compound, symmetry, case, method, remark, substitutional energy [eV]
TiNbCSn, P-6m2, "Pb substituting for Sn (next to 6 Nb and 6 Sn), 1 in 8", PET-MAD-S 1.6 (machine-learned potential), -, 0.62
Zr2TiIr2In3, Amm2, "Ta substituting for Zr, 1 in 6", HSE06, doubtful, 1.36
monoclinic LiTiP₂O₇ (lithium titanium pyrophosphate), No. 4, "As-for-P substitution (As(P)) (site 2 of 2), 1 in 8", r2SCAN, -, 3.52
MgPt2In, P4/mmm, "Zn substituting for In, 1 in 8", PET-OMat-S (machine-learned potential), -, -0.25
tetragonal AgW₄, No. 87, "Mg-for-Ag substitution (Mg(Ag)), 1 in 5", LDA, doubtful: it includes the strain energy of another functional's geometry, -0.88
tetragonal Cu₄Ti₃, No. 139, "Cd-for-Ti substitution (Cd(Ti)) (10-fold site), 1 in 15", r2SCAN, -, 0.89
orthorhombic PbSe₄Sn₃, No. 65, "P-for-Se substitution (P(Se)) (next to 1 Pb and 5 Sn), 1 in 16", PET-MAD-S 1.6 (machine-learned potential), -, 1.05
rhombohedral ordered Hf₀.₃₇₅Zr₀.₆₂₅N, No. 166, "F-for-N substitution (F(N)) (next to 3 Hf and 3 Zr), 1 in 16", r2SCAN+SOC, doubtful: it includes the strain energy of another functional's geometry, 0.76
A15 GeMo₃, No. 223, "Nb-for-Ge substitution (Nb(Ge)), 1 in 8", HSE06, -, 1.39
orthorhombic Sn₅Sr₃, No. 63, "Ga-for-Sn substitution (Ga(Sn)) (11-fold site), 1 in 20", PET-OMAD-S (machine-learned potential), -, 0.21
orthorhombic CrSe₄SnZn, No. 74, "Au-for-Sn substitution (Au(Sn)), 1 in 4", HSE06, -, 0.91
InGaSe2, P-6m2, "Pb substituting for Ga (next to 1 In and 3 Se), 1 in 12", r2SCAN+D3(BJ), -, 1.29
L12 Rh₃Zr, -, "Hf-for-Zr substitution (Hf(Zr)), 1 in 8", PET-MAD-S 1.6 (machine-learned potential), -, -0.12
lonsdaleite germanium, -, "substitutional Fe atom (Fe(Ge)), 1 in 48", vdW-DF-cx, doubtful: it includes the strain energy of another functional's geometry, 2.00
α-gallia, No. 167, "Ge-for-O substitution (Ge(O)), 1 in 24", r2SCAN+rVV10, -, 8.94
orthorhombic Fe₂Ni₃Pd₃, No. 47, "Pt-for-Ni substitution (Pt(Ni)) (site 2 of 3), 1 in 12", MACE-MPA-0 (machine-learned potential), -, -0.31
monoclinic Ag₂Ba₂Se₅Th, No. 12, "Sr-for-Ba substitution (Sr(Ba)), 1 in 6", r2SCAN+D3(BJ), -, 0.37
tetragonal InSn₃Te₄, No. 123, "Ga-for-Sn substitution (Ga(Sn)) (site 1 of 2), 1 in 12", r2SCAN, doubtful, 0.10
BaCuSi, P213, "Cs substituting for Ba, 1 in 8", r2SCAN, -, 1.83
orthorhombic Cu₃Ni₄Ti, No. 69, "Ta-for-Ti substitution (Ta(Ti)), 1 in 4", PET-OMAD-S (machine-learned potential), -, 0.48
tetragonal ordered Ga₀.₆₂₅Al₀.₃₇₅As, No. 115, "Te-for-As substitution (Te(As)) (next to 1 Al and 3 Ga), 1 in 32", r2SCAN+rVV10, doubtful: it includes the strain energy of another functional's geometry, 1.14
monoclinic STeTi, No. 10, "Se-for-Te substitution (Se(Te)), 1 in 8", HSE06+D3(BJ), -, -0.60
monoclinic Ag₂SbSnTe₄, No. 10, "Bi-for-Sb substitution (Bi(Sb)), 1 in 4", SevenNet-0 (machine-learned potential), -, -0.34
stannite Cu2HgSnSe4, I-42m, "Mg substituting for Sn, 1 in 4", LDA, doubtful: it includes the strain energy of another functional's geometry, -0.92